Computed values

Compound  Theory  Remark  Acid dissociation constant (pKa) at 25 °C
proton dissociation step [Sn(OH)(H2O)5]^3+ <=> [Sn(OH)2(H2O)4]^2+ + H^+ in water  PBE0-D3(BJ)/SMD//B3LYP-D4 with no outer waters and a literature proton hydration energy  the same calculation in ωB97M-V/SMD missed its lab check; the method's mean absolute error on like measurements is 4.1 log units  -12.5